Simulation summary

We ran GFN1-xTB (tight binding) on ordered PbS0.25Se0.25Te0.5 (#99) and found that its atomic volume is 27.3 Å³ per atom.
We ran GGA-PBEsol on CdZrHfC (#38) (applied [100]–[010] shear of +1.12%) and found that its mean density of states in a window of roughly ±0.2 eV centred on EF is 0.375 states/eV per atom, its ΔE vs. the undeformed cell is 0.607 meV/atom and its σ_shear is 1.084 GPa.
When WPdNi2Ge2 (P4mm) is calculated with r²SCAN+rVV10, the atomic volume is 13.4 Å³ per atom.
We ran MACE-MPA-0 (machine-learned potential) on GaCo4Mn3 (#123) and found that its bulk elastic modulus is 180 GPa.